Calculated properties

crystal; system; theory; min. Os-F distance (centre to ligand) [angstrom]; longest Os–F distance from the central atom to a ligand [angstrom]; smallest F–Os–F bond angle [degrees]; largest angle subtended at Os by two F atoms [degrees]
gaseous OsF5⁺; triplet, cation of: osmium pentafluoride; ωB97X-D3(BJ); 1.763; 1.829; 90; 180